## La2RuIrB2N2 (space group #115)
r²SCAN results
R at λ = 450 nm: 35 %
R at λ = 550 nm: 40 %
R at λ = 633 nm: 51 %
R at λ = 650 nm: 51 %

## Hg3Tl6SeS2 (space group C2/m)
r²SCAN+rVV10 results
R at λ = 450 nm: 52 %
R at λ = 550 nm: 43 %
R at λ = 633 nm: 41 %
R at λ = 650 nm: 40 %

## HfZrCuSi4 (space group Cmcm)
r²SCAN results
R at λ = 450 nm: 52 %
R at λ = 550 nm: 53 %
R at λ = 633 nm: 53 %
R at λ = 650 nm: 53 %

## ZrTaCu (space group #129)
r²SCAN results
R at λ = 450 nm: 54 %
R at λ = 550 nm: 54 %
R at λ = 633 nm: 53 %
R at λ = 650 nm: 52 %

## NbCuAl (space group I4mm)
r²SCAN results
R at λ = 450 nm: 52 %
R at λ = 550 nm: 47 %
R at λ = 633 nm: 52 %
R at λ = 650 nm: 53 %

## Nb5NiRu6 (space group #71)
r²SCAN results
R at λ = 450 nm: 62 %
R at λ = 550 nm: 60 %
R at λ = 633 nm: 60 %
R at λ = 650 nm: 61 %

## BaCuSn2Se4 (space group #63)
r²SCAN+rVV10 results
R at λ = 450 nm: 44 %
R at λ = 550 nm: 38 %
R at λ = 633 nm: 32 %
R at λ = 650 nm: 31 %

## LaSc4Cu5 (space group #123)
r²SCAN results
R at λ = 450 nm: 39 %
R at λ = 550 nm: 40 %
R at λ = 633 nm: 52 %
R at λ = 650 nm: 54 %

## La2Au5Al8Si2 (space group #65)
r²SCAN results
R at λ = 450 nm: 42 %
R at λ = 550 nm: 41 %
R at λ = 633 nm: 49 %
R at λ = 650 nm: 52 %

## Y2AuO4 (space group #139)
r²SCAN results
R at λ = 450 nm: 10 %
R at λ = 550 nm: 5 %
R at λ = 633 nm: 51 %
R at λ = 650 nm: 55 %

## Hf4InAl (space group C2/m)
r²SCAN results
R at λ = 450 nm: 48 %
R at λ = 550 nm: 51 %
R at λ = 633 nm: 54 %
R at λ = 650 nm: 55 %

## Ag2Au3Sn2 (space group C2/m)
r²SCAN results
R at λ = 450 nm: 70 %
R at λ = 550 nm: 70 %
R at λ = 633 nm: 70 %
R at λ = 650 nm: 70 %

## Er3AlC (space group Pm-3m)
r²SCAN results
R at λ = 450 nm: 52 %
R at λ = 550 nm: 46 %
R at λ = 633 nm: 42 %
R at λ = 650 nm: 42 %

## Y3Co2Pd (space group #123)
r²SCAN results
R at λ = 450 nm: 46 %
R at λ = 550 nm: 50 %
R at λ = 633 nm: 49 %
R at λ = 650 nm: 50 %

## SrBi(CO3)2 (space group #15)
r²SCAN results
R at λ = 450 nm: 10 %
R at λ = 550 nm: 38 %
R at λ = 633 nm: 39 %
R at λ = 650 nm: 39 %

## SmPtGa (space group #62)
r²SCAN results
R at λ = 450 nm: 44 %
R at λ = 550 nm: 47 %
R at λ = 633 nm: 57 %
R at λ = 650 nm: 57 %

## Nb8Zn (space group I4/mmm)
r²SCAN results
R at λ = 450 nm: 54 %
R at λ = 550 nm: 63 %
R at λ = 633 nm: 66 %
R at λ = 650 nm: 66 %

## Zr6PtBi2 (space group #189)
r²SCAN results
R at λ = 450 nm: 48 %
R at λ = 550 nm: 53 %
R at λ = 633 nm: 55 %
R at λ = 650 nm: 55 %

## ZrCr3Ge2 (space group #194)
r²SCAN results
R at λ = 450 nm: 50 %
R at λ = 550 nm: 51 %
R at λ = 633 nm: 55 %
R at λ = 650 nm: 56 %

## Y6Ge2BiSe3 (space group #12)
r²SCAN+rVV10 results
R at λ = 450 nm: 34 %
R at λ = 550 nm: 33 %
R at λ = 633 nm: 36 %
R at λ = 650 nm: 37 %

## Zr5TaGe4 (space group #83)
r²SCAN results
R at λ = 450 nm: 43 %
R at λ = 550 nm: 47 %
R at λ = 633 nm: 48 %
R at λ = 650 nm: 47 %

## BaRuIrB2 (space group #119)
r²SCAN results
R at λ = 450 nm: 32 %
R at λ = 550 nm: 36 %
R at λ = 633 nm: 35 %
R at λ = 650 nm: 34 %

## Ba2Ag2Br (space group #166)
r²SCAN+rVV10 results
R at λ = 450 nm: 35 %
R at λ = 550 nm: 46 %
R at λ = 633 nm: 49 %
R at λ = 650 nm: 49 %

## EuAg4Sb2 (space group #166)
r²SCAN results
R at λ = 450 nm: 44 %
R at λ = 550 nm: 48 %
R at λ = 633 nm: 50 %
R at λ = 650 nm: 50 %